DFT results

[ωB97M-V//ωB97X-D3(BJ)] gaseous MnCp(NH2)⁻, quintet, anion of: amido(cyclopentadienyl)manganese: E_elec(S=3) − E_elec(S=2) = 0.48 eV
[r2SCAN meta-GGA] substitutional silver on an titanium site in a-Ti38B25N37, average over sites (remark: not checked against measurements; a learned potential made the glass; only 1 site gave a value; sites were chosen for an easy hop of the host's atom): Em into a neighbouring V_Ti = 0.24 eV, Ea(vacancy hop) − Ea(Ti self-hop), from barrier difference minus vacancy binding = -0.86 eV
[optB88-vdW//rev-vdW-DF2] the reaction Mo(PhEt)2* → Mo(cyclo[C(CHCH3)CHCHCHCHCH])(PhEt)* + H* on Mo(110) precovered with 9.1 O per nm², 1.75 nm² cell, PhEt: ethylbenzene (remark: the same calculation in rev-vdW-DF2 missed its lab check on clean surfaces' barriers): reverse activation energy relative to the separately adsorbed products = 2.34 eV
[transition-state theory on rev-vdW-DF2//r2SCAN+rVV10] a-HfO2 (6.7 OH/nm²), reaction O-H* + MoO2Cl2 → O-MoO2Cl* + HCl at a full inhibitor layer of trimethoxy(propyl)silane (bound by Si(nPr)(OMe)3 + H* → SiC5H13O2* + CH4O; 2.5 per nm²), less one molecule per cell,, lateral cell area 1.19 nm², under 10 Pa of gas (remark: not checked against measurements; an unconfirmed saddle; one patch of a glass that a learned potential made; the separated products may be too high; with estimated vibrations): common logarithm of the net per-site reaction rate in s⁻¹ at 250 °C, competition from other reactions ignored = 4.2, common logarithm of the net per-site reaction rate in s⁻¹ at 400 °C, competition from other reactions ignored = 3.9, common logarithm of the net per-site reaction rate in s⁻¹ at 550 °C, competition from other reactions ignored = 3.4
[r2SCAN ΔSCF on r2SCAN+rVV10 geometries] (2×2)-O_hcp/Ru(0001) at θ_O = 0.25, C atom (in C2H6N; bonded to 3 H and N; C-N 1.47 Å) of the adsorbed product of the step SiMe3(NMe2) → SiMe3* + NMe2*, adsorbate coverage of 0.99 per nm² (remark: its lab check passed, but had no case like this; the product may have lower forms): BE(C 1s) relative to the Fermi edge with single-line experimental calibration = 285.15 eV
[PBE0-D3(BJ)/SMD//B3LYP-D4] the aqueous cleavage of the Si-O bond of Si(OSiH3)F2-OSiH3 (a cluster model of SiO2) by H2PO4⁻, 3 further explicit waters, etchant at 1 mol/L, associative path (remark: this method missed its lab check): G(TS5, Si–O cleavage) − G(separated reactants) at 25 °C = 46.5 kJ/mol, Gibbs free energy change from the separated reactants to the product complex at 25 °C = 19.4 kJ/mol
[DFT-LDA] perovskite (SrTiO3)_4 containing 1 Sr-site La and 1 Ti-site Al, lowest arrangement found, (111) film at -2% biaxial strain, space group P1, pseudocubic axes a ≤ b ≤ c, single domain at 0 K and fixed strain (remark: the same calculation in r2SCAN+rVV10 missed its lab check; for one orientation of the dopants; the cell is polar, so this may be a frozen ferroelectric's response; r2SCAN+rVV10 missed a lab check of how strain shifts anatase's soft mode; omits the quantum motion that keeps real SrTiO3 non-polar): polarisation response to a 1 MV/cm field normal to the film, in the more polarisable sense = 5.72 μC/cm2, ESD (1 MV/cm, field normal to film, softer sense) = 2.87 J/cm³
[HSE06 ΔSCF on r2SCAN+rVV10 geometries] unpassivated germanium (100) in the p(2×2) tilted-dimer structure, In atom (in C2H6In; bonded to 2 C, and to Ge of the surface) of reacted InMe3 (split into C2H6In (on Ge) and CH3 (on Ge)), adsorbate coverage of 0.78 per nm² (remark: its lab check passed, but had no case like this; its calibration, in a metal, may not carry over; other products may be lower): In 3d5/2 core-level binding energy (CLBE, from the surface's pre-adsorption vacuum level, aligned to one measured peak) = 449.25 eV